HfTaSi (Pnma) was studied in DFT (PBEsol), where its DOS near EF (about ±0.4 eV) equals 0.551 states/eV per atom. Within DFT (r2SCAN), Sc4Fe4Si3Ge (Pm) (remark: doubtful: a missing or small moment may come from starting with too little spin, or none) is found to have a DOS near EF (about ±0.4 eV) of 0.972 states/eV per atom. Within DFT (r2SCAN), MnFeCo2Ge2 (Pmc21) (1 + 1 superlattice) is found to have a DOS near EF (about ±0.4 eV) of 0.470 states/eV per atom, a spin polarization near the Fermi level of -19.27 % and a largest on-site spin moment of 3.568 Bohr magnetons. In experiments on UAsSe (P4/nmm), the ordered moment is 1.5 μB (ZrSiS type, for U). UAsSe (P4/nmm) was studied in DFT (r2SCAN), where its DOS near EF (about ±0.4 eV) equals 0.854 states/eV per atom, its spin polarization near the Fermi level equals 82.98 % and its largest on-site spin moment equals 2.419 Bohr magnetons. Within LDA (VWN), Ta₃Nb₃GaPt (R3) (SL with (m, n) = (1, 1)) is found to have a DOS near EF (about ±0.4 eV) of 1.148 states/eV per atom. Within SCAN+rVV10, TaMnO₂F₄ (P4/mmm) (SL with (m, n) = (2, 2)) (remark: not the ground state) is found to have a DOS near EF (about ±0.4 eV) of 0.163 states/eV per atom, a spin polarization near the Fermi level of 53.57 % and a largest on-site spin moment of 3.379 Bohr magnetons. Measurements on TiAl (L1_0, P4/mmm) find a Young's modulus of 173 GPa (298 K). Measurements on TiAl (γ, P4/mmm) find a shear modulus of 70.1 GPa. γ-titanium aluminide was studied in BLYP, where its DOS near EF (about ±0.4 eV) equals 0.931 states/eV per atom, its G_VRH equals 59.64 GPa, its Young's modulus E in the Hill approximation equals 150.0 GPa, its elastic stiffness constant C11 equals 172.4 GPa, its elastic stiffness constant C12 equals 62.24 GPa and its elastic stiffness constant C13 equals 75.79 GPa. Within DFT-LDA, Cu₃Ag₃In₂ (R3̄m) (SL with (m, n) = (2, 2)) is found to have a DOS near EF (about ±0.4 eV) of 0.303 states/eV per atom. NbWIr6 (P-3m1) (2 + 2 superlattice) was studied in DFT (PBEsol), where its DOS near EF (about ±0.4 eV) equals 0.477 states/eV per atom. Within SCAN, Al3BiTe2 (I4/mmm) is found to have a DOS near EF (about ±0.4 eV) of 0.316 states/eV per atom. Sn (tin) (P6/mmm) was studied in WC, where its DOS near EF (about ±0.4 eV) equals 0.495 states/eV per atom. MgLaGa4 (F-43m) was studied in rev-vdW-DF2, where its DOS near EF (about ±0.4 eV) equals 0.703 states/eV per atom. W₄Cr (R3̄m) was studied in DFT (r2SCAN), where its DOS near EF (about ±0.4 eV) equals 0.522 states/eV per atom. Within DFT (PBEsol), Nb₄Pt (R3̄m) is found to have a DOS near EF (about ±0.4 eV) of 1.016 states/eV per atom. Within BEEF-vdW, HfTiNb₄ (C2/m) (SL with (m, n) = (2, 2)) is found to have a DOS near EF (about ±0.4 eV) of 1.478 states/eV per atom. Rh6CoNi (P4/mmm) (1 + 1 superlattice) was studied in DFT (r2SCAN), where its DOS near EF (about ±0.4 eV) equals 1.465 states/eV per atom, its spin polarization near the Fermi level equals -1.22 % and its largest on-site spin moment equals 0.948 Bohr magnetons. Sr₂Pt₆BC (P4mm) (SL with (m, n) = (2, 2)) was studied in DFT (PBEsol), where its DOS near EF (about ±0.4 eV) equals 0.280 states/eV per atom. CoNiCuAl₃ (Pmmm) (SL with (m, n) = (1, 1)) was studied in SOGGA, where its DOS near EF (about ±0.4 eV) equals 0.438 states/eV per atom, its spin polarization near the Fermi level equals -3.55 % and its largest on-site spin moment equals 0.294 Bohr magnetons. IrSn₄ (Ccce) was studied in HSEsol, where its DOS near EF (about ±0.4 eV) equals 0.304 states/eV per atom. TiRhCu₂Ni₂ (Imm2) (SL with (m, n) = (1, 1)) was studied in hybrid DFT (HSE06) (remark: doubtful: the average over energy may be far from the value at the Fermi level itself, and can even change the other way), where its DOS near EF (about ±0.4 eV) equals 0.491 states/eV per atom. In the lab, ZrC (Fm-3m) shows a shear modulus of 173 GPa (298 K), a Young's modulus of 400 GPa (298 K), a C11 of 472 GPa (cubic, single crystal, 298 K), a C12 of 98.7 GPa (cubic, single crystal, 298 K) and a C44 of 159 GPa (rock salt, single crystal). cubic zirconium carbide was studied in DFT (r2SCAN), where its DOS near EF (about ±0.4 eV) equals 0.142 states/eV per atom, its G_VRH equals 171.6 GPa, its Young's modulus E in the Hill approximation equals 412.6 GPa, its elastic stiffness constant C11 equals 473.4 GPa, its elastic stiffness constant C12 equals 109.4 GPa and its elastic stiffness constant C44 equals 165.0 GPa. W₂C₃ (Cmcm) was studied in WC, where its DOS near EF (about ±0.4 eV) equals 0.350 states/eV per atom. Within hybrid DFT (HSE06), Zr₄Ag (I4/mmm) is found to have a DOS near EF (about ±0.4 eV) of 0.813 states/eV per atom. La₂CoNi (P3̄m1) (SL with (m, n) = (3, 3)) was studied in DFT (PBEsol) (remark: doubtful), where its DOS near EF (about ±0.4 eV) equals 0.943 states/eV per atom.